{"formula": "amorphous SiO₂ surface carrying 4.1 × 10¹⁴ OH/cm²", "case": "band of the rock of CH3 bonded to N (mixed with the antisymmetric N-C stretch of CH3 bonded to N; the 4th highest in wavenumber of 4 such; 4 modes per cell) at the reacting site after the step O-H* + SiMe2(NMe2)2 → O-SiMe(NMe2)2* + CH4, 1.5 nm² surface cell", "xc": "rev-vdW-DF2", "remark": "not checked against measurements; one small patch, and a learned potential made the glass; the product may have lower forms", "integrated IR absorption intensity per cell, polarised along the surface normal [km/mol]": 5.0}